r²SCAN+rVV10 gives Ni2InSb3 in P2 (spin-unpolarized) a V/N of 22.4 Å^3/atom. r²SCAN+rVV10 predicts that PtHfTeSe6 in Pm has a V/N of 25.1 Å^3/atom. r²SCAN+rVV10 predicts that TiRhBi3 in Cmmm has a V/N of 25.3 Å^3/atom. r²SCAN+rVV10 predicts that Ga2SbAs3 in Cm has a V/N of 23.9 Å^3/atom.